Calculated properties

[r2SCAN+rVV10] ZrTlAl2 (P4/mmm) (remark: doubtful: it includes the strain energy of another functional's geometry): enthalpy of formation = -0.18 eV/atom
[r²SCAN] Cu4BeZnGe2Se6Te2 (Pm): enthalpy of formation = -0.36 eV/atom
[r²SCAN] Ir3Au (R-3m): enthalpy of formation = 0.17 eV/atom
[MACE-MPA-0 (machine-learned potential)] Ti3Mo4 (I4/mmm): enthalpy of formation = -0.10 eV/atom
[MACE-MPA-0 (machine-learned potential)] Zn5NiSe8 (F-43m): enthalpy of formation = -0.29 eV/atom
[MACE-MPA-0 (machine-learned potential)] MgCdZn4O6 (Cm): enthalpy of formation = -1.70 eV/atom
[SOGGA] BeCdSe2 (I-42d): enthalpy of formation = -0.61 eV/atom
[MACE-MPA-0 (machine-learned potential)] Sn6SSeTe4 (Cm): enthalpy of formation = -0.26 eV/atom